formula	case	functional	remark	result
a-BN (sp²)	one Cl2 molecule, min.-energy site, 1 cell, d(center–nearest atom) = 2.63 Å in pristine glass, min. contact d(Cl···N) = 2.25 Å	rev-vdW-DF2 on r2SCAN+rVV10 geometries	not checked against measurements; the glass is a bond-switching model; for the intact gas, which may also react with the glass	dissolution energy (referenced to the free gas, negative if favorable) -0.04 eV
gas-phase dissociative ionization e⁻ + SiCl2(NEt2) → SiCl(NEt2) + Cl⁺ + 2 e⁻	-	ωB97M-V//ωB97X-D3(BJ)	not checked against measurements	thermodynamic threshold energy at 0 K 15.58 eV